First-principles data

When Ti replacing Nb (TiNb) in baddeleyite-type NbON (P21/c) is calculated with DD-RSH-CAM, the acceptor level (0/-) above E_v is 0.56 eV and the acceptor level (0/-) below E_c is 2.26 eV.
We ran r2SCAN with HSE06 band edges on an O vacancy defect (VO) in LiNbO3-type TiMgO3 (R3c) (remark: further charges may be stable) and found that its double donor level (2+/+) above E_v is 3.64 eV, its double donor level (2+/+) below E_c is 1.47 eV, its donor level (+/0) above E_v is 4.14 eV and its donor level (+/0) below E_c is 0.97 eV.